First-principles data

| Crystal | Symmetry | System | Functional | Remark | Effective mass of electrons [m_0] |
|---|---|---|---|---|---|
| monoclinic SrPb2SnTe3S | Pm, No. 6 | uniaxially strained by +1% along [100] | GGA-PBEsol | doubtful | 0.21 |
| tetragonal LiHg2GaTe4 | I-4, No. 82 | - | GGA-PBEsol | - | 0.07 |
| tetragonal Ga7NP6 | I-4m2, No. 119 | - | GGA-PBEsol | - | 0.14 |
| triclinic C7H9NO2S | P1, No. 1 | at 3 gigapascals | rVV10 | doubtful: the cell isn't fully relaxed | 1.73 |
| rhombohedral CsRbSn2O3 | R-3m, No. 166 | - | DFT-LDA | - | 0.31 |
| Y4Ta3NbO16 | C2 | on the lattice of Sc4Ta3NbO16 | r2SCAN meta-GGA | doubtful | 1.33 |
| tetragonal Ba2CdO3 | I4/mmm, No. 139 | - | GGA-PBEsol | - | 0.38 |
| SrPbSn2O6 | I-42m | +1.5% biaxial strain in the (100) plane | WC | - | 0.42 |
| trigonal PbCdS2 | P3m1, No. 156 | at 2 gigapascals | r2SCAN meta-GGA | - | 0.41 |
| tetragonal KLaSn2O6 | P4/mmm, No. 123 | uniaxially strained by +2.4% along [100] | SCAN | - | 0.23 |
| 2H-copper aluminum oxide | P6_3/mmc, No. 194 | (10-10) biaxial strain, ε = +0.5% | HSE06 hybrid DFT | - | 0.66 |
| cubic double perovskite BYNO | - | - | GGA-PBEsol | doubtful | 0.65 |